Computed values

| crystal | space group | method | total magnetic moment per atom [Bohr magnetons per atom] |
|---|---|---|---|
| ordered Hf₀.₅Zr₀.₅O₂ | #4 | r²SCAN | 0.00 |
| CsAlMo₂O₈ (cesium aluminum molybdate) | #164 | r²SCAN | 0.00 |
| LiBa₄Cu₃O₆ | #229 | r²SCAN | 0.00 |
| gamma2′-AuCd | - | r²SCAN | 0.00 |